We ran r²SCAN+rVV10 on a near-interfacial Ge DB with three back bonds to Si in a stack of SiO2 on strain-relaxed (001) Si0.75Ge0.25 (0.5 Å into the Si0.75Ge0.25 from interface 2, total charge 0, reaction: Ge• + H2 → Ge-H + H) (remark: one path at one site in one model; the end was held apart, and is no minimum; the same calculation in HSE06 missed its lab check) and found that its ΔEFS vs. DB⁰ + H2(g) is 1.31 eV.